## cubic dilithium sulfide, neutral Li vacancy, 48 atoms per supercell
mBJ results
theoretical max. energy gap near EF: 4.853 eV
theoretical occupied-unoccupied gap: 0.000 eV